Simulation summary

- Sr2CuO2I2 (I4/mmm): r2SCAN+U+rVV10 E<sub>form</sub> -2.02 eV atom⁻¹
- AgCoMnCl<sub>6</sub> (P-31c, #163): r2SCAN+U plasma frequency 0.93 eV, square root of the mean-square Fermi velocity 1.60 ×10⁵ m/s, ρ<sub>0</sub> × λ 96.7 ×10⁻¹⁶ Ω m², lowest plasma frequency ω<sub>p</sub> 0.87 eV, largest principal plasma frequency 1.04 eV, ρλ along the most favorable axis 78.2 ×10⁻¹⁶ Ω m²
- La<sub>2</sub>PtIn<sub>3</sub> (P6<sub>3</sub>/mmc, #194): r2SCAN meta-GGA theoretical band gap with SOC 0.00 eV
- Cr2Rh5Ir (Pbam): r2SCAN meta-GGA largest sphere-integrated spin magnetic moment 2.78 μB, energy of the lowest competing magnetic order relative to the lowest altermagnetic order -112 meV per magnetic atom
- Bi<sub>4</sub>Mg(P<sub>2</sub>O<sub>7</sub>)<sub>4</sub> (P1, #1): r2SCAN meta-GGA density of electronic states at ε<sub>F</sub> 0.21 per eV per atom
- AgScSi<sub>2</sub>O<sub>6</sub> (C2/c, #15): HSE06 hybrid DFT theoretical band gap 4.74 eV
- Mn<sub>5</sub>Ru<sub>3</sub> (Pmmm, #47): r2SCAN meta-GGA real permittivity ε′ at 633 nm 1.5, imaginary permittivity ε″ at 633 nm 21
- RbKTcF6 (P-31c): r2SCAN shifted to the HSE06 gap n<sub>o</sub>(589 nm) 1.50, n (E ∥ c, λ = 589 nm) 1.49
- Ba<sub>8</sub>RhPd<sub>2</sub>Ag (P2/m, #10): r2SCAN meta-GGA E<sub>form</sub> -0.33 eV atom⁻¹
- Ba<sub>7</sub>Ru<sub>4</sub>O<sub>15</sub>Cl<sub>2</sub> (R-3m, #166): r2SCAN meta-GGA current spin polarisation P 100 %
- Fr<sub>2</sub>MnPo<sub>2</sub> (Ibam, #72): r2SCAN+rVV10 density-of-states mass of conduction electrons 0.21 m_0, conduction-band effective DOS at 300 K 2.4e+18 per cm³, energy difference from the first conduction band to the next with the same spin 0.90 eV, valence-band hole effective mass 3.8 m_0, density of states effective mass of holes 6.1 m_0, 300 K effective density of valence-band states N<sub>V</sub> 3.8e+20 per cm³
- ZnCoMnF<sub>6</sub> (P-31c, #163): r2SCAN+U modulus of elasticity in shear 34.8 GPa, Young's modulus 93.3 GPa, lateral contraction ratio ν 0.34, theoretical density 4.51 g/cm³, bulk modulus 94.1 GPa, universal anisotropy 0.64
- C<sub>13</sub>H<sub>8</sub>BrNOS (P2<sub>1</sub>, #4): r2SCAN+rVV10 valence-band separation E<sub>v1</sub> − E<sub>v2</sub> 0.00 eV
- RbTlB2Br8 (R-3): r2SCAN+rVV10 density-of-states mass of conduction electrons 2.5 m_0, conduction-band effective DOS at 300 K 9.9e+19 per cm³, energy separation between the two lowest conduction bands 0.13 eV, valence-band hole effective mass 4.3 m_0, density of states effective mass of holes 7.3 m_0, 300 K effective density of valence-band states N<sub>V</sub> 5e+20 per cm³
- La<sub>4</sub>CoBiSb (Cmcm, #63): r2SCAN+rVV10 density of electronic states at ε<sub>F</sub> 0.73 per eV per atom
- NaCa<sub>3</sub>SbO<sub>6</sub> (R-3c, #167): r2SCAN meta-GGA V<sub>zz</sub>(O) 6.96 ×10²¹ V/m², oxygen electric field gradient (EFG) asymmetry parameter 0.15, O NQCC (absolute value) 4.31 MHz, highest ν<sub>NQR</sub>(O) 1.29 MHz